Calculated properties

HSE run on monoclinic hafnium(IV) oxide (space group P21/c, No. 14), (La_{Hf}–Vac_{O}) defect complex, 0 charge state, spin-1/2, at the O site with 3 Hf neighbors at an average distance of 2.08 Å, near-C1 symmetry finished: net spin on all the Hf atoms = 0.49 electrons, net spin on all the La atoms = 0.20 electrons, net spin on all the O atoms = 0.31 electrons